Simulation summary

When the electron-induced heterolytic cleavage WO2F → WOF⁺ + O⁻ in the gas phase is calculated with B2GP-PLYP-D3(BJ)//ωB97X-D3(BJ) (remark: not checked against measurements), the thermochemical threshold energy at 0 K is 14.63 eV. When (0001)-oriented wurtzite Al0.67Sc0.33N between shorted (111)-oriented platinum electrodes (8 cation planes thick, ordered alloy with zigzag chains of the rarer cation, fcc Pt strained to fit the film, abrupt single-domain model, with 2/3 N added for each outermost cation at its top interface, polarized toward the top interface) is calculated with PBEsol on r2SCAN+rVV10 geometries (remark: not checked against measurements), the shift of the top interface's electron barrier from the stoichiometric interface's is -0.01 eV. When the band of the in-plane vibration of H bonded to three Co (the 2nd highest in wavenumber of 4 such; 19 modes per cell) on Co(0001), with a full layer of H in fcc hollows (lateral cell size 0.8 nm²) is calculated with DFT-PBEsol (remark: not checked against measurements), the infrared intensity (per cell, field normal to the surface) is 0.4 km/mol. When an N atom (in C11H24N3Zr; bonded to 2 C and Zr; N-C 1.44 to 1.45 Å, N-Zr 2.04 Å) of reacted ZrCp(NMe2)3 (turned into C11H24N3Zr (with H from the slab, on O)) on amorphous SiO2 with 4.1 OH per nm² (coverage 0.69 per nm²) is calculated with PBEsol ΔSCF on r2SCAN+rVV10 geometries (remark: its lab check passed, but had no case like this; one small patch, and a learned potential made the glass; the surface is metastable, as it has a lower form; other products may be lower), the core-level N 1s binding energy (from the vacuum level of the adsorbate-free surface, calibrated to one measured line) is 403.16 eV. When the Mg-Cu compound MgCu2 [Fd-3m, no. 227] (no grain boundaries, completely diffuse surface scattering, orientation average) is calculated with RPBE + a Boltzmann size-effect model (remark: not checked against measurements; its bulk resistivity comes from a calculation that missed its lab check), the thin-film resistivity at 295 K (5 nm thick) is 12.4 μΩ cm, the thin-film resistivity at 295 K (10 nm thick) is 8.70 μΩ cm, the thin-film resistivity at 295 K (20 nm thick) is 6.65 μΩ cm and the thin-film resistivity at 295 K (50 nm thick) is 5.35 μΩ cm. When OH⁻ formation from SiO(OH) by gas-phase DEA with loss of neutral SiO is calculated with r2SCAN-D4//ωB97X-D3(BJ) (remark: not checked against measurements), the thermochemical threshold energy at 0 K is 1.23 eV. When oxygen vacancy near the interface of (0001)-oriented GaN with Al2O3 (GaN(0001)/a-Al2O3, Ga face, interface 1, 4.8 Å into a-Al2O3, site coordinated by 3 Al, Fermi energy at the GaN valence-band edge, vs. O2 molecules) is calculated with DFT-r2SCAN (remark: one site in one model; not converged with the cell's size; not checked against measurements), the formation energy (charge +1) is 5.23 eV. We ran optB88-vdW//r2SCAN+rVV10 on the reaction C2H5O* + H2O → EtOH + OH* at a full inhibitor layer of ethanol (bound by EtOH → C2H5O* + ½ H2; 5.7 per nm²) on Ru (0001), bare (lateral cell area: 1.57 nm²) (remark: r2SCAN+rVV10 missed its lab check on layers' densities and losses; a barrierless path may exist; includes a rearrangement of the surface) and found that its activation barrier (from the adsorbed state) is 0.14 eV.